AlCoCu (100) surface in P21/m, #11, 15.4 Å film | PBEsol+SOC (remark: doubtful: it includes the strain energy of another functional's geometry) | γ_surf: 1.94 J m-2
HfO4Zr (110) surface in I41/amd, #141, 7.1 Å film | r2SCAN meta-GGA | γ_surf: 1.42 J m-2
AuCuMgY (110) surface in F-43m, #216, 4.7 Å film | SevenNet-0 (machine-learned potential) | γ_surf: 0.77 J m-2
RuTi5 (10-10) surface in P63/mmc, #194, 14.1 Å film | r²SCAN-L (remark: doubtful: it includes the strain energy of another functional's geometry) | γ_surf: 1.68 J m-2
Nb8Ni in I4/mmm, (100) surface, 4.8 Å film | HISS (remark: doubtful: it includes the strain energy of another functional's geometry) | γ_surf: 2.76 J m-2
PuSi (001) surface in Pnma, #62, 8.4 Å film | DFT (PBEsol) | γ_surf: 1.49 J m-2
MnPt2Ni9 in P-3m1, (0001) surface, 6.2 Å film | PBEsol+SOC | γ_surf: 1.98 J m-2
Cd3S2Se (010) surface in Cc, #9, 7.3 Å film | PET-MAD-S 1.6 (machine-learned potential) | γ_surf: 0.37 J m-2
Cr5Ir in P4/mmm, (110) surface, 6.0 Å film | DFT (PBEsol) (remark: doubtful) | γ_surf: 3.27 J m-2
Cu2Mg3Rh (110) surface in P4/mmm, #123, 6.6 Å film | DFT (PBEsol) | γ_surf: 1.31 J m-2
CGeSi8 (11-20) surface in R3m, #160, 5.6 Å film | DFT (PBEsol) | γ_surf: 1.05 J m-2
Hg2Te5Zn3 (11-20) surface in R3m, #160, 4.4 Å film | r²SCAN+D3(BJ) (remark: doubtful: it includes the strain energy of another functional's geometry) | γ_surf: 0.28 J m-2
C2Hf3N2Zr (11-20) surface in R3m, #160, 6.5 Å film | vdW-DF-cx (remark: doubtful: it includes the strain energy of another functional's geometry) | γ_surf: 3.65 J m-2
CdPb2STe2 (10-10) surface in P-3m1, #164, 11.3 Å film | PET-MAD-S 1.6 (machine-learned potential) | γ_surf: 0.34 J m-2
Pd3AgZn in C2/m, (001) surface, 21.1 Å film | r²SCAN+SOC (remark: doubtful: it includes the strain energy of another functional's geometry) | γ_surf: 1.45 J m-2
Ca3Mg2Ag in P4/mmm, (110) surface, 5.2 Å film | r2SCAN meta-GGA | γ_surf: 0.58 J m-2
CdNa2STe (11-20) surface in P3m1, #156, 6.8 Å film | MS-PBEl (remark: doubtful: it includes the strain energy of another functional's geometry) | γ_surf: 0.32 J m-2
Pt2ScZn (10-10) surface in P63/mmc, #194, 11.1 Å film | r2SCAN meta-GGA | γ_surf: 1.98 J m-2
AsBaF (010) surface in C2/m, #12, 6.7 Å film | DFT (PBEsol) | γ_surf: 0.34 J m-2
Ge3NbTi4 (101) surface in I4/mcm, #140, 6.8 Å film | DFT (PBEsol) | γ_surf: 2.00 J m-2
AsMnO8Y2 (100) surface in I-4m2, #119, 10.6 Å film | optPBE-vdW (remark: doubtful: it includes the strain energy of another functional's geometry) | γ_surf: 0.70 J m-2
Ge3MgSr (001) surface in Cmcm, #63, 8.1 Å film | r²SCAN+rVV10 (remark: doubtful: it includes the strain energy of another functional's geometry) | γ_surf: 0.86 J m-2
SrCa4O5 in C2/m, (010) surface, 3.4 Å film | rigid-ion Morse (force field) | γ_surf: 1.28 J m-2
CaCdHP (11-20) surface in P63mc, #186, 10.5 Å film | r²SCAN+D3(BJ)-ATM (remark: doubtful: it includes the strain energy of another functional's geometry) | γ_surf: 0.88 J m-2
C2NbSc (11-20) surface in P63/mmc, #194, 8.0 Å film | PET-MAD-S 1.6 (machine-learned potential) | γ_surf: 2.59 J m-2
InIr2Ti (110) surface in P4/mmm, #123, 10.5 Å film | r²SCAN+rVV10 | γ_surf: 2.24 J m-2
LaRhIn2 in Cmcm, (001) surface, 7.9 Å film | r²SCAN+SOC (remark: doubtful: it includes the strain energy of another functional's geometry) | γ_surf: 1.17 J m-2
Au3Co2Hf3 (10-10) surface in P-62m, #189, 6.0 Å film | N12 (remark: doubtful: it includes the strain energy of another functional's geometry) | γ_surf: 2.41 J m-2
Cu3Ga3Rh (0001) surface in P63/m, #176, 6.2 Å film | PET-MAD-S 1.6 (machine-learned potential) | γ_surf: 1.22 J m-2
GaNaO2 (110) surface in I-42d, #122, 7.3 Å film | MS1 (remark: doubtful: it includes the strain energy of another functional's geometry) | γ_surf: 1.12 J m-2
Ag5Al3 (100) surface in C2/m, #12, 13.9 Å film | r2SCAN meta-GGA | γ_surf: 0.88 J m-2
C4Hf3Zr (110) surface in P4/mmm, #123, 9.2 Å film | r²SCAN+rVV10+SOC (remark: doubtful: it includes the strain energy of another functional's geometry) | γ_surf: 2.15 J m-2